(100)-oriented AgCl surface, reaction Ag* + NH3(g) → Ag(NH3)* at a top Ag atom (originally bonded to 4 Cl), cell area 1.81 nm² / r2SCAN+rVV10 (remark: not checked against measurements; the whole slab distorted, so it may not be the real surface) / reaction energy for uptake of the ligand -0.84 eV
fluorinated wz-ZnO(10-10), 11.9 F nm⁻², reaction Zn* + F* + SiBr4(g) → ZnBr* + SiFBr3(g) at a top Zn atom (originally bonded to 4 F and 1 O), cell area 1.34 nm² / ωB97M-V//r2SCAN+rVV10 (remark: not checked against measurements; the surface is metastable, as it has a lower form) / reaction energy for uptake of the ligand -1.30 eV
(100)-oriented HfF4 surface, reaction Hf* + F* + HCOOH(g) → Hf(HCOO)* + HF(g) at a top Hf atom (originally bonded to 6 F), cell area 1.52 nm² / r2SCAN+rVV10 (remark: not checked against measurements) / reaction energy for uptake of the ligand -0.53 eV
fluorine-passivated α-Al2O3(0001) with 15.3 fluorine atoms per nm², reaction Al* + F* + CH3COOH(g) → Al(CH3COO)* + HF(g) at a top Al atom (originally bonded to 3 O and 3 F), cell area 1.37 nm² / rev-vdW-DF2//r2SCAN+rVV10 (remark: not checked against measurements) / reaction energy for uptake of the ligand 0.67 eV
pristine monoclinic ZrO2(-111), reaction Zr(HCOO)* + HCOOH(g) → Zr(HCOO)2* + H* (on O) at a top Zr atom (originally bonded to 6 O), cell area 1.33 nm² / RPBE//r2SCAN+rVV10 (remark: not checked against measurements; a state may be metastable) / reaction energy for uptake of the ligand -0.52 eV
α-AlF3(01-12) with one added AlF3 unit, reaction Al(Me2amd)* + F* + H(Me2amd)(g) → Al(Me2amd)2* + HF(g) (Me2amd = N,N'-dimethylacetamidinate) at the added Al atom (originally bonded to 5 F), 1.92 nm² cell / RPBE//r2SCAN+rVV10 (remark: not checked against measurements; a state may be metastable) / reaction energy for uptake of the ligand 0.65 eV
(10-14)-oriented MgCl2 surface, reaction Mg* + NMe3(g) → Mg(NMe3)* at a top Mg atom (originally bonded to 5 Cl), cell area 1.56 nm² / HSE06-D3(BJ)//r2SCAN+rVV10 (remark: not checked against measurements) / reaction energy for uptake of the ligand -1.12 eV
rutile-structured SnO2(110) after surface fluorination to 9.3 F/nm², reaction Sn* + F* + Si(CH3)3(OCH3)(g) → Sn(OCH3)* + SiF(CH3)3(g) at a top Sn atom (originally bonded to 5 O and 1 F), cell area 1.29 nm² / RPBE//r2SCAN+rVV10 (remark: not checked against measurements; a state may be metastable; its electronic state is in doubt; sensitive to the slab's thickness) / reaction energy for uptake of the ligand -0.16 eV
bare rutile TiO2(110), reaction Ti(CF3COO)3* + CF3COOH(g) → Ti(CF3COO)4* + H* (on O) at a top Ti atom (originally bonded to 5 O), 1.15 nm² cell / r2SCAN+rVV10 (remark: not checked against measurements; a state may be metastable; crowded by its periodic images; sensitive to the slab's thickness) / reaction energy for uptake of the ligand -1.20 eV
Cl-terminated m-HfO2(-111) (9.2 Cl nm⁻²), reaction Hf(HCOO)3* + Cl* + HCOOH(g) → Hf(HCOO)4* + HCl(g) at a top Hf atom (originally bonded to 4 O and 3 Cl), cell area 1.31 nm² / ωB97M-V//r2SCAN+rVV10 (remark: not checked against measurements; includes the strain of a crowded layer; may include a rearrangement of the surface) / reaction energy for uptake of the ligand -0.92 eV
(110)-oriented MgF2 surface, reaction MgBr* + F* + SiBr4(g) → MgBr2* + SiFBr3(g) at a top Mg atom (originally bonded to 5 F), cell area 1.58 nm² / r2SCAN+rVV10 (remark: not checked against measurements; a state may be metastable) / reaction energy for uptake of the ligand -0.23 eV
unmodified β-Ga2O3(010) surface, reaction Ga(HCOO)* + HCOOH(g) → Ga(HCOO)2* + H* (on O) at a top Ga atom (originally bonded to 3 O), cell area 1.37 nm² / ωB97M-V//r2SCAN+rVV10 (remark: not checked against measurements; a state may be metastable; the surface is metastable, as it has a lower form) / reaction energy for uptake of the ligand -2.91 eV
(100)-oriented HfF4 surface, reaction Hf(acac)* + F* + Hacac(g) → Hf(acac)2* + HF(g) at a top Hf atom (originally bonded to 6 F), cell area 1.52 nm² / rev-vdW-DF2//r2SCAN+rVV10 (remark: not checked against measurements; a state may be metastable) / reaction energy for uptake of the ligand 0.07 eV
ScF3(100) at its sixfold site, reaction ScI* + F* + SiI4(g) → ScI2* + SiFI3(g) at a top Sc atom (originally bonded to 6 F), 1.62 nm² cell / ωB97M-V//r2SCAN+rVV10 (remark: not checked against measurements) / reaction energy for uptake of the ligand -0.48 eV
(01-12)-oriented InF3 surface, reaction InCl* + F* + HCl(g) → InCl2* + HF(g) at a top In atom (originally bonded to 6 F), cell area 1.17 nm² / rev-vdW-DF2//r2SCAN+rVV10 (remark: not checked against measurements; a state may be metastable) / reaction energy for uptake of the ligand -0.04 eV
bare (0001) surface of hexagonal La2O3, reaction La(OCH3)* + CH3OH(g) → La(OCH3)2* + H* (on O) at a top La atom (originally bonded to 6 O), cell area 1.20 nm² / r2SCAN+rVV10 (remark: not checked against measurements) / reaction energy for uptake of the ligand -1.41 eV
(111)-oriented SrF2 surface, reaction Sr* + F* + CH3OH(g) → Sr(OCH3)* + HF(g) at a top Sr atom (originally bonded to 7 F), cell area 1.29 nm² / ωB97M-V//r2SCAN+rVV10 (remark: not checked against measurements) / reaction energy for uptake of the ligand 0.88 eV
CdF2(111), reaction Cd* + F* + Al(CH3)3(g) → Cd(CH3)* + AlF(CH3)2(g) at a top Cd atom (originally bonded to 7 F), 1.50 nm² cell / rev-vdW-DF2//r2SCAN+rVV10 (remark: not checked against measurements; a state may be metastable) / reaction energy for uptake of the ligand -0.21 eV
(0001)-oriented LaF3 surface, reaction La(Me2amd)* + F* + H(Me2amd)(g) → La(Me2amd)2* + HF(g) (Me2amd = N,N'-dimethylacetamidinate) at a top La atom (originally bonded to 9 F), cell area 1.33 nm² / RPBE//r2SCAN+rVV10 (remark: not checked against measurements; a state may be metastable) / reaction energy for uptake of the ligand 1.79 eV
fluorinated bixbyite In2O3(111) with 3.4 F/nm², reaction InCl2* + F* + HCl(g) → InCl3* + HF(g) at a top In atom (originally bonded to 3 O and 3 F), cell area 1.78 nm² / RPBE//r2SCAN+rVV10 (remark: not checked against measurements; a state may be metastable) / reaction energy for uptake of the ligand -0.08 eV
GaF3(01-12) at its fivefold site, reaction Ga* + F* + CH3OH(g) → Ga(OCH3)* + HF(g) at a top Ga atom (originally bonded to 5 F), cell area 2.01 nm² / HSE06-D3(BJ)//r2SCAN+rVV10 (remark: not checked against measurements) / reaction energy for uptake of the ligand -0.24 eV
Cu(111) with an adatom, reaction CuCl* + NH3(g) → CuCl(NH3)* at the added Cu atom (originally bonded to 3 Cu), 1.37 nm² cell / r2SCAN+rVV10 (remark: not checked against measurements; a state may be metastable) / reaction energy for uptake of the ligand -1.21 eV
NiCl2(10-14), reaction Ni* + Cl* + HNMe2(g) → Ni(NMe2)* + HCl(g) at a top Ni atom (originally bonded to 5 Cl), 1.44 nm² cell / r2SCAN+rVV10 (remark: not checked against measurements) / reaction energy for uptake of the ligand 0.63 eV
(010)-oriented YF3 surface, reaction Y(acac)* + F* + Sn(acac)2(g) → Y(acac)2* + SnF(acac)(g) at a top Y atom (originally bonded to 8 F), cell area 1.66 nm² / ωB97M-V//r2SCAN+rVV10 (remark: not checked against measurements; a state may be metastable) / reaction energy for uptake of the ligand -0.22 eV
β-ZrF4(100) with one ZrF4 adunit, reaction Zr* + F* + H(Me2amd)(g) → Zr(Me2amd)* + HF(g) (Me2amd = N,N'-dimethylacetamidinate) at the added Zr atom (originally bonded to 6 F), cell area 1.54 nm² / r2SCAN+rVV10 (remark: not checked against measurements) / reaction energy for uptake of the ligand -0.48 eV
(111)-oriented CaF2 surface, reaction CaCl* + F* + SiCl4(g) → CaCl2* + SiFCl3(g) at a top Ca atom (originally bonded to 7 F), cell area 1.52 nm² / rev-vdW-DF2//r2SCAN+rVV10 (remark: not checked against measurements) / reaction energy for uptake of the ligand -0.51 eV
ZnF2(110) plus one ZnF2 unit, reaction Zn* + F* + Sn(acac)2(g) → Zn(acac)* + SnF(acac)(g) at the added Zn atom (originally bonded to 5 F), cell area 1.65 nm² / r2SCAN+rVV10 (remark: not checked against measurements) / reaction energy for uptake of the ligand -1.16 eV